Calculated properties

Al0.625Ga0.375N/Al0.375Ga0.625N on GaN(0001)
functional: HSE06+SOC
CBM of Al0.375Ga0.625N relative to Al0.625Ga0.375N: -0.325 eV
computed energy gap of Al0.625Ga0.375N: 4.31 eV
computed energy gap of Al0.375Ga0.625N: 3.88 eV